* corundum (Al$_{2}$O$_{3}$), Ga$_{Al}$–Ca$_{Al}$ complex, charge 0, spin 1/2, about C1 symmetry, nucleus: Ca with 6 O at 2.08 to 2.32 Å, part of the defect, 4.13 Å from the atom with the most spin: r²SCAN on HSE06 geometries (remark: the isotropic part lacks core polarization) isotropic hyperfine coupling constant a$_{iso}$ of ⁴³Ca -7.05 MHz, anisotropic ⁴³Ca hyperfine constant b (A∥ = a + 2b) -3.39 MHz